amorphous Ni68Si27W5 was studied in r²SCAN (remark: a learned potential made the glass; some cells are partly ordered), where its harmonic heat capacity at 100 K equals 0.218 J/(g K), its harmonic heat capacity at 150 K equals 0.302 J/(g K), its harmonic heat capacity at 200 K equals 0.349 J/(g K), its harmonic heat capacity at 250 K equals 0.377 J/(g K), its harmonic heat capacity at 300 K equals 0.394 J/(g K) and its harmonic heat capacity at 400 K equals 0.413 J/(g K). melt-quenched amorphous Hf0.7Al0.22Zr0.08Ox was studied in r²SCAN+rVV10 (remark: a learned potential made the glass), where its harmonic heat capacity at 500 K equals 0.378 J/(g K) and its harmonic heat capacity at 600 K equals 0.392 J/(g K). Within r²SCAN+rVV10, melt-quenched amorphous Ge–Si–As–Se (28 at.% Ge, 10 at.% Si, 10 at.% As and 52 at.% Se) (remark: a learned potential made the glass) is found to have a harmonic heat capacity at 500 K of 0.339 J/(g K) and a harmonic heat capacity at 600 K of 0.341 J/(g K). melt-quenched amorphous SiPOx (Si:P = 78:22) was studied in r²SCAN+rVV10 (remark: a learned potential made the glass), where its harmonic heat capacity at 100 K equals 0.265 J/(g K), its harmonic heat capacity at 150 K equals 0.412 J/(g K), its harmonic heat capacity at 200 K equals 0.537 J/(g K), its harmonic heat capacity at 250 K equals 0.642 J/(g K), its harmonic heat capacity at 300 K equals 0.731 J/(g K) and its harmonic heat capacity at 400 K equals 0.868 J/(g K). melt-quenched amorphous Si0.74Al0.26Ox was studied in r²SCAN+rVV10 (remark: a learned potential made the glass; the cells have voids), where its harmonic heat capacity at 100 K equals 0.263 J/(g K), its harmonic heat capacity at 150 K equals 0.417 J/(g K), its harmonic heat capacity at 200 K equals 0.548 J/(g K), its harmonic heat capacity at 250 K equals 0.657 J/(g K), its harmonic heat capacity at 300 K equals 0.748 J/(g K) and its harmonic heat capacity at 400 K equals 0.887 J/(g K). Within r²SCAN+rVV10, amorphous Hf69Sc31 oxynitride with 23% N (remark: a learned potential made the glass) is found to have a harmonic heat capacity at 500 K of 0.364 J/(g K) and a harmonic heat capacity at 600 K of 0.376 J/(g K). Within r²SCAN, a-Fe–Si–B (80 at.% Fe, 6 at.% Si and 14 at.% B) (remark: a learned potential made the glass) is found to have a harmonic heat capacity at 100 K of 0.236 J/(g K), a harmonic heat capacity at 150 K of 0.336 J/(g K), a harmonic heat capacity at 200 K of 0.395 J/(g K), a harmonic heat capacity at 250 K of 0.431 J/(g K), a harmonic heat capacity at 300 K of 0.454 J/(g K) and a harmonic heat capacity at 400 K of 0.480 J/(g K). amorphous In46Zn35Sn19 oxide was studied in r²SCAN+rVV10 (remark: a learned potential made the glass), where its harmonic heat capacity at 500 K equals 0.455 J/(g K) and its harmonic heat capacity at 600 K equals 0.467 J/(g K). melt-quenched amorphous Si–N–O–H (30 at.% Si, 25 at.% N, 10 at.% O and 35 at.% H, 2.206 g/cc) was studied in r²SCAN+rVV10 (remark: a learned potential made the glass), where its harmonic heat capacity at 100 K equals 0.258 J/(g K), its harmonic heat capacity at 150 K equals 0.424 J/(g K), its harmonic heat capacity at 200 K equals 0.579 J/(g K), its harmonic heat capacity at 250 K equals 0.724 J/(g K), its harmonic heat capacity at 300 K equals 0.853 J/(g K) and its harmonic heat capacity at 400 K equals 1.06 J/(g K). Within r²SCAN+rVV10, amorphous In55Zn24Zr21 oxide (remark: a learned potential made the glass) is found to have a harmonic heat capacity at 100 K of 0.184 J/(g K), a harmonic heat capacity at 150 K of 0.266 J/(g K), a harmonic heat capacity at 200 K of 0.328 J/(g K), a harmonic heat capacity at 250 K of 0.372 J/(g K), a harmonic heat capacity at 300 K of 0.404 J/(g K) and a harmonic heat capacity at 400 K of 0.443 J/(g K). melt-quenched amorphous Ta0.63Hf0.37Ox was studied in r²SCAN+rVV10 (remark: a learned potential made the glass), where its harmonic heat capacity at 100 K equals 0.123 J/(g K), its harmonic heat capacity at 150 K equals 0.180 J/(g K), its harmonic heat capacity at 200 K equals 0.224 J/(g K), its harmonic heat capacity at 250 K equals 0.258 J/(g K), its harmonic heat capacity at 300 K equals 0.283 J/(g K) and its harmonic heat capacity at 400 K equals 0.316 J/(g K). melt-quenched amorphous Si-B-Ba-O-N (cation ratio Si:B:Ba = 62:27:11, N/(N+O) = 0.19) was studied in r²SCAN+rVV10 (remark: a learned potential made the glass), where its harmonic heat capacity at 500 K equals 0.829 J/(g K) and its harmonic heat capacity at 600 K equals 0.886 J/(g K). Within r²SCAN+rVV10, melt-quenched amorphous Zr0.75Ba0.25Ox (remark: a learned potential made the glass) is found to have a harmonic heat capacity at 100 K of 0.181 J/(g K), a harmonic heat capacity at 150 K of 0.267 J/(g K), a harmonic heat capacity at 200 K of 0.333 J/(g K), a harmonic heat capacity at 250 K of 0.379 J/(g K), a harmonic heat capacity at 300 K of 0.413 J/(g K) and a harmonic heat capacity at 400 K of 0.454 J/(g K). amorphous Si61La39 oxide was studied in r²SCAN+rVV10 (remark: a learned potential made the glass), where its harmonic heat capacity at 500 K equals 0.584 J/(g K) and its harmonic heat capacity at 600 K equals 0.613 J/(g K). melt-quenched amorphous Si-Mg-B-O-N (cation ratio Si:Mg:B = 61:23:16, N/(N+O) = 0.47) was studied in r²SCAN+rVV10 (remark: a learned potential made the glass), where its harmonic heat capacity at 500 K equals 1.02 J/(g K) and its harmonic heat capacity at 600 K equals 1.09 J/(g K). Within r²SCAN+rVV10, melt-quenched amorphous aluminum scandium oxide (Sc/(Al+Sc) = 0.33) (remark: a learned potential made the glass) is found to have a harmonic heat capacity at 100 K of 0.225 J/(g K), a harmonic heat capacity at 150 K of 0.393 J/(g K), a harmonic heat capacity at 200 K of 0.538 J/(g K), a harmonic heat capacity at 250 K of 0.653 J/(g K), a harmonic heat capacity at 300 K of 0.743 J/(g K) and a harmonic heat capacity at 400 K of 0.862 J/(g K). Within r²SCAN+rVV10, melt-quenched amorphous Al0.57B0.35Si0.08Ox (remark: a learned potential made the glass) is found to have a harmonic heat capacity at 500 K of 1.07 J/(g K) and a harmonic heat capacity at 600 K of 1.15 J/(g K). Within r²SCAN+rVV10, melt-quenched amorphous Sb–Se–S (18 at.% Sb, 53 at.% Se and 29 at.% S) (remark: a learned potential made the glass) is found to have a harmonic heat capacity at 500 K of 0.333 J/(g K) and a harmonic heat capacity at 600 K of 0.336 J/(g K). amorphous Ge8Se72Te20 was studied in r²SCAN+rVV10 (remark: a learned potential made the glass), where its harmonic heat capacity at 500 K equals 0.278 J/(g K) and its harmonic heat capacity at 600 K equals 0.280 J/(g K). amorphous Co84Ta10W6 was studied in r²SCAN (remark: a learned potential made the glass; some cells are partly ordered), where its harmonic heat capacity at 500 K equals 0.309 J/(g K) and its harmonic heat capacity at 600 K equals 0.311 J/(g K). melt-quenched amorphous Mo–W–N (47 at.% Mo, 20 at.% W and 33 at.% N) was studied in r²SCAN (remark: a learned potential made the glass), where its harmonic heat capacity at 500 K equals 0.267 J/(g K) and its harmonic heat capacity at 600 K equals 0.273 J/(g K). Within r²SCAN+rVV10, melt-quenched amorphous As–S (18 at.% As and 82 at.% S) (remark: a learned potential made the glass) is found to have a harmonic heat capacity at 500 K of 0.598 J/(g K) and a harmonic heat capacity at 600 K of 0.607 J/(g K). Within r²SCAN+rVV10, melt-quenched amorphous Ge–Sb–Te–Se (31 at.% Ge, 23 at.% Sb, 21 at.% Te and 25 at.% Se) (remark: a learned potential made the glass) is found to have a harmonic heat capacity at 100 K of 0.196 J/(g K), a harmonic heat capacity at 150 K of 0.225 J/(g K), a harmonic heat capacity at 200 K of 0.238 J/(g K), a harmonic heat capacity at 250 K of 0.244 J/(g K), a harmonic heat capacity at 300 K of 0.248 J/(g K) and a harmonic heat capacity at 400 K of 0.252 J/(g K). Within r²SCAN+rVV10, melt-quenched amorphous Sb–Te–Se (5 at.% Sb, 8 at.% Te and 87 at.% Se) (remark: a learned potential made the glass) is found to have a harmonic heat capacity at 100 K of 0.220 J/(g K), a harmonic heat capacity at 150 K of 0.253 J/(g K), a harmonic heat capacity at 200 K of 0.269 J/(g K), a harmonic heat capacity at 250 K of 0.277 J/(g K), a harmonic heat capacity at 300 K of 0.282 J/(g K) and a harmonic heat capacity at 400 K of 0.286 J/(g K). Within r²SCAN+rVV10, melt-quenched amorphous Ge–As–Se (7 at.% Ge, 15 at.% As and 78 at.% Se) (remark: a learned potential made the glass) is found to have a harmonic heat capacity at 100 K of 0.225 J/(g K), a harmonic heat capacity at 150 K of 0.266 J/(g K), a harmonic heat capacity at 200 K of 0.287 J/(g K), a harmonic heat capacity at 250 K of 0.298 J/(g K), a harmonic heat capacity at 300 K of 0.304 J/(g K) and a harmonic heat capacity at 400 K of 0.311 J/(g K). Within r²SCAN, a-W–Ta–Si (68 at.% W, 21 at.% Ta and 11 at.% Si) (remark: a learned potential made the glass) is found to have a harmonic heat capacity at 100 K of 0.102 J/(g K), a harmonic heat capacity at 150 K of 0.123 J/(g K), a harmonic heat capacity at 200 K of 0.133 J/(g K), a harmonic heat capacity at 250 K of 0.138 J/(g K), a harmonic heat capacity at 300 K of 0.142 J/(g K) and a harmonic heat capacity at 400 K of 0.145 J/(g K). amorphous Al74Si26 oxynitride with 11% N was studied in r²SCAN+rVV10 (remark: a learned potential made the glass), where its harmonic heat capacity at 100 K equals 0.223 J/(g K), its harmonic heat capacity at 150 K equals 0.391 J/(g K), its harmonic heat capacity at 200 K equals 0.540 J/(g K), its harmonic heat capacity at 250 K equals 0.664 J/(g K), its harmonic heat capacity at 300 K equals 0.765 J/(g K) and its harmonic heat capacity at 400 K equals 0.910 J/(g K). melt-quenched amorphous Si-O-N (N/(N+O) = 0.5) was studied in r²SCAN+rVV10 (remark: a learned potential made the glass), where its harmonic heat capacity at 100 K equals 0.198 J/(g K), its harmonic heat capacity at 150 K equals 0.350 J/(g K), its harmonic heat capacity at 200 K equals 0.486 J/(g K), its harmonic heat capacity at 250 K equals 0.605 J/(g K), its harmonic heat capacity at 300 K equals 0.706 J/(g K) and its harmonic heat capacity at 400 K equals 0.859 J/(g K). melt-quenched amorphous Ge–Se–S (23 at.% Ge, 46 at.% Se and 31 at.% S) was studied in r²SCAN+rVV10 (remark: a learned potential made the glass), where its harmonic heat capacity at 100 K equals 0.239 J/(g K), its harmonic heat capacity at 150 K equals 0.297 J/(g K), its harmonic heat capacity at 200 K equals 0.331 J/(g K), its harmonic heat capacity at 250 K equals 0.351 J/(g K), its harmonic heat capacity at 300 K equals 0.363 J/(g K) and its harmonic heat capacity at 400 K equals 0.377 J/(g K). Within r²SCAN+rVV10, melt-quenched amorphous Hf0.6Al0.16Zr0.16Ba0.08Ox (remark: a learned potential made the glass) is found to have a harmonic heat capacity at 500 K of 0.379 J/(g K) and a harmonic heat capacity at 600 K of 0.392 J/(g K). melt-quenched amorphous Si-Y-Al-O-N (cation ratio Si:Y:Al = 58:37:5, N/(N+O) = 0.15) was studied in r²SCAN+rVV10 (remark: a learned potential made the glass), where its harmonic heat capacity at 100 K equals 0.214 J/(g K), its harmonic heat capacity at 150 K equals 0.333 J/(g K), its harmonic heat capacity at 200 K equals 0.429 J/(g K), its harmonic heat capacity at 250 K equals 0.506 J/(g K), its harmonic heat capacity at 300 K equals 0.568 J/(g K) and its harmonic heat capacity at 400 K equals 0.658 J/(g K). Within r²SCAN+rVV10, melt-quenched amorphous Ag–As–Sb–Se (15 at.% Ag, 15 at.% As, 20 at.% Sb and 50 at.% Se) (remark: a learned potential made the glass) is found to have a harmonic heat capacity at 500 K of 0.270 J/(g K) and a harmonic heat capacity at 600 K of 0.271 J/(g K).